compound & symmetry & functional & result \\
\hline
BaIn4 intermetallic & I4/mmm & r2SCAN meta-GGA & density 6.54 g/cm³; energy above competing phases -53 meV/atom; cohesive energy 2.84 eV/atom; states at Fermi level 0.19 per eV per atom \\
NiGeTeO6 & P-31c & r2SCAN+U & volume 11 Å³ per atom \\